Calculated properties

With r2SCAN, we obtain for Y4Pd3PtBi4 (P-43m, #215) (remark: without LO-TO splitting) a highest zone-center phonon frequency of 174 cm-1.
With rVV10, we obtain for Zr3S2Se4 (P3m1, #156) (remark: without LO-TO splitting) a highest zone-center phonon frequency of 304 cm-1.
With PET-MAD-S 1.6 (machine-learned potential), we obtain for CaScZn4 (Pmmm, #47) (remark: without LO-TO splitting) a highest zone-center phonon frequency of 227 cm-1.
Calculations on spinel MgV2O4 (+3% (001) biaxial strain) with PBEsol (remark: not the ground state; without LO-TO splitting) yield a highest zone-center phonon frequency of 658 cm-1.